rhombohedral bismuth triiodide (R-3) was studied in r²SCAN+rVV10, where its energy above hull equals 0.0 meV/atom, its cohesive energy equals 2.24 eV/atom, its density equals 5.70 g/cm³ and its formation energy with spin-orbit coupling equals -0.433 eV/atom. As measured, it has a cohesive energy of 1.62 eV per atom (heats of formation), a density of 5.778 g/cm³ (trigonal, D0_5 type) and a formation enthalpy of -150.6 kJ/mol, or -0.3902 eV/atom (trigonal, D0_5 type, 298.15 K). Within r²SCAN+U, trigonal ordered Ba$_{0.5}$Ca$_{0.5}$Fe$_2$O$_4$ (P-31m) is found to have a mean on site force constant (Ba) of 64 N/m, a mean on site force constant (Ca) of 130 N/m, a mean on site force constant (Fe) of 350 N/m and a mean on site force constant (O) of 201 N/m. Within DFT (r2SCAN), cubic silica (SiO$_2$) (I-43m) is found to have a mean phonon frequency (Si) of 615 cm-1 and a mean phonon frequency (O) of 542 cm-1. triclinic Y$_4$Zr$_3$O$_{12}$ (P1) was studied in DFT (r2SCAN), where its highest polar longitudinal frequency equals 718 cm-1.